crystal  space group  case  method  remark  result  experimental value
Zn₃Pt₆CoNi₂  C2/m  -  DFT (PBEsol)  -  softest optical mode frequency at q = 0 (negative if unstable) 43.07 1/cm  -
LiNi₂P₂  I4/mmm  under biaxial strain of +3% in the (001) plane  DFT (PBEsol)  -  softest optical mode frequency at q = 0 (negative if unstable) 134.4 1/cm  -
Cr₃Cu₂  I4/mmm  under 4 GPa  DFT (PBEsol)  doubtful  D(E) averaged from about 0.2 eV below to about 0.2 eV above E_F 0.856 states/eV per atom; spin polarization near E_F 23.10 %; largest atomic spin magnetic moment 0.914 μB  -
LiAcPb₂Se₄  I4/mmm  -  r2SCAN meta-GGA  -  m_e* 0.16 m₀  -
Zr₆NiGa₂  P6̄2m  under 6 GPa  HSE06 hybrid DFT  -  atomic volume 19.0 Å³/atom  -
ordered YAl₀.₅Ga₀.₅WO₆  P3̄  same cell size and shape as Sc₂AlGaW₂O₁₂  DFT (PBEsol)  without LO-TO splitting  top zone-centre optical mode 903 1/cm  -
Ba₃Ta₂O₈  R3̄m  -  r2SCAN+D3(BJ)-ATM  -  ΔH_f -3.26 eV atom⁻¹  -
InBiO₄  C2/c  -  r2SCAN+rVV10  -  atomic volume 12.5 Å³/atom  -
silver aluminum selenide (AgAlSe₂)  P4̄m2  under biaxial strain of -0.75% in the (001) plane  HSE06 hybrid DFT  -  theoretical lowest direct bandgap 1.874 eV  unstrained AgAlSe2 (chalcopyrite, I-42d): band gap 2.55 eV
ScZrCu₂Ga₂  P6̄m2  -  HSE06 hybrid DFT  -  D(E) averaged from about 0.2 eV below to about 0.2 eV above E_F 0.567 states/eV per atom  -
Co₂AlGa₂  P3̄m1  -  DFT (PBEsol)  -  elastic modulus C33 344.0 GPa; elastic modulus C44 63.81 GPa; Drude ħω_p (rms average over x, y and z) 4.783 eV; Drude ħω_p (ab-plane component) 4.888 eV; unscreened plasma frequency along c 4.565 eV; ρ_0λ averaged over transport directions 8.322 10⁻¹⁶ Ω m²  -
W₄V₂CN₅  P3m1  same cell size and shape as Nb₄V₂CN₅  r2SCAN meta-GGA  -  ρ_ab (phonon-limited, 300 K) 25.50 μΩ-cm; ρ_ph(300 K) along c 221.1 μΩ-cm; electron-phonon interaction constant lambda 0.646; mean free path of electrons at 300 K 3.737 nm  -